Simulation summary

Q: What does HSE06//r2SCAN+rVV10 give for initially bare tetragonal SrTiO3(001), TiO2-ended, after adsorbing 9.9 HCl per nm² (1.21 nm² cell) (remark: a rebuilt layer, which a real surface needn't reach)?
A: The vacuum level shift relative to the unmodified surface, referenced to the electrostatic potential deep in the slab is 1.81 eV.

Q: What does RPBE//r2SCAN+rVV10 give for AlN(0001) with three F for every four top Al atoms, after adsorption of 4.0 HF per nm² (1.00 nm² cell) (remark: a rebuilt layer, which a real surface needn't reach; the polar slab has an unscreened field)?
A: The vacuum level shift relative to the unmodified surface, referenced to the electrostatic potential deep in the slab is 0.50 eV.